DFT results

compound & case & theory & remark & result \\
\hline
Cu_Mo at the (114)[1-10] symmetric tilt grain boundary in C11b MoSi$_2$ & 1 solute atom per 0.81 nm² & DFT (r2SCAN) & not checked against measurements & lowest segregation energy, referenced to a substitutional site in bulk MoSi$_2$ (negative values favour segregation) -1.88 eV \\
Si substituting for Mo at the coincidence interface of tetragonal MoSi2(110) with TiN(001) & substituting for Mo 1.2 Å from the interface plane, one antisite atom per 1.06 nm², matched at 6:12 surface cells, rotated by 1.7°, TiN strained by 2.7% and -3.8% & DFT (r2SCAN) & not checked against measurements; an idealized interface, with no sites tried inside the TiN & E$_{seg}$ relative to a substitutional site in bulk MoSi$_2$ (negative if bound) -2.88 eV \\